optB88-vdW//rev-vdW-DF2 gives α-H elimination from adsorbed CpRu(CO)2(C2H5) to CpRu(CO)2(CHCH3)* + H* on Ru(0001) precovered with 5.0 C2H5/nm² (in-plane cell area 1.59 nm²) (remark: the same calculation in rev-vdW-DF2 missed its lab check on clean surfaces' barriers; the layer rearranges into a higher form than its reference, and a lower one may exist; the search may have missed a lower arrangement of the layer; any barrier to entering the layer is left out) a transition-state energy relative to the gas-phase reactant of -0.67 eV.
RPBE//rev-vdW-DF2 predicts that the reaction Ir(Me-amd)(CO)2* → Ir(Me-amd)(CO)* + CO* on Ir(111) precovered with 7.4 O per nm² (1.61 nm² cell, Me-amd: N,N'-dimethylacetamidinate) (remark: the barrier may be too high, as the path starts above the reactants' lowest state) has a transition-state energy relative to the gas-phase reactant of 1.34 eV and a coverage-induced shift of the transition-state energy from its clean-surface value, both relative to the gas phase of 1.98 eV.
RPBE//rev-vdW-DF2 predicts that CO2* → CO* + O* over Mo(321) with a CO precoverage of 9.0 per nm² (in-plane cell area 1.11 nm²) (remark: the layer has a lower arrangement that the search missed; the barrier may be far too high, as the path may not begin at the reactant's lowest pose; the layer rearranges into a higher form than its reference, and a lower one may exist; the search may have missed a lower arrangement of the layer; any barrier to entering the layer is left out) has a transition-state energy relative to the gas-phase reactant of 0.43 eV.
RPBE//rev-vdW-DF2 gives the reaction Rh(acac)(cod)* → Rh(CH3C(O)CHC(CH2)O)(cod)* + H* on Rh(211) precovered with 11.2 H per nm² (1.78 nm² cell, acac: acetylacetonate, cod: 1,5-cyclooctadiene) (remark: any barrier to entering the layer is left out) a transition-state energy relative to the gas-phase reactant of 1.62 eV.
r2SCAN+rVV10//rev-vdW-DF2 predicts that the reaction RuCl2(CO)3* → RuCl(CO)3* + Cl* on Ru/Si-terminated CsCl-type RuSi(110) with 3.1 N(CH3)2 per nm² preadsorbed (in-plane cell area 0.97 nm²) (remark: the same calculation in rev-vdW-DF2 missed its lab check on clean surfaces' barriers; the barrier may be too high, as the path starts above the reactants' lowest state; the surface itself rearranges) has a transition-state energy relative to the gas-phase reactant of -2.15 eV and a coverage-induced shift of the transition-state energy from its clean-surface value, both relative to the gas phase of 0.95 eV.
rev-vdW-DF2 gives the reaction CO* → C* + O* on Si-terminated TaSi2(10-12) precovered with 5.9 O per nm² (in-plane cell area 1.53 nm²) (remark: this method missed its lab check on clean surfaces' barriers; the barrier may be too high, as the path starts above the reactants' lowest state; the surface itself rearranges; any barrier to entering the layer is left out) a transition-state energy relative to the gas-phase reactant of -0.12 eV.
RPBE//rev-vdW-DF2 predicts that the reaction AlI3* → AlI2* + I* on Al-terminated θ-CuAl2(001) precovered with 15.7 Al per nm² (in-plane cell area 1.46 nm²) has a transition-state energy relative to the gas-phase reactant of -0.91 eV.
optB88-vdW//rev-vdW-DF2 gives SiH2I2* dissociation into SiHI2* and H* on the Si-terminated (112) surface of tetragonal MoSi2 with 6.5 preadsorbed Br atoms per nm² (in-plane cell area 1.24 nm²) (remark: the same calculation in rev-vdW-DF2 missed its lab check on clean surfaces' barriers; the layer has a lower arrangement that the search missed; the surface itself rearranges; the layer rearranges into a higher form than its reference, and a lower one may exist) a transition-state energy relative to the gas-phase reactant of 1.00 eV.
optB88-vdW//rev-vdW-DF2 predicts that Si2Cl6* dissociation to 2 SiCl3* on CoSi(100) (mixed Co/Si termination) with a CO coverage of 3.4 nm⁻² (in-plane cell area 1.17 nm²) (remark: the same calculation in rev-vdW-DF2 missed its lab check on clean surfaces' barriers; any barrier to entering the layer is left out; only an estimate, as no saddle converged) has a transition-state energy relative to the gas-phase reactant of -0.30 eV.
optB88-vdW//rev-vdW-DF2 gives the reaction Ti(CH3CH(CH3)O)4* → Ti(CH3CH(CH3)O)3(CH3C(CH3)O)* + H* on Si-terminated C54-TiSi2(111) precovered with 17.6 Ti per nm² (in-plane cell area 1.82 nm²) (remark: the same calculation in rev-vdW-DF2 missed its lab check on clean surfaces' barriers; the surface itself rearranges; only an estimate, as no saddle converged) a transition-state energy relative to the gas-phase reactant of -5.12 eV and a coverage-induced shift of the transition-state energy from its clean-surface value, both relative to the gas phase of -4.18 eV.